Computed values

We ran PBE on a freestanding sheet of trigonal MnCl3 [P3_212, No. 153] (thickness of 2 layers) (remark: not the ground state) and found that its E_vac − E_CBM is 6.16 eV.

We ran PBEsol on a (11-20)-oriented surface of trigonal In3NiPd [P3m1, No. 156] (4.4 Å thick film) and found that its γ_surf is 1.02 J m-2.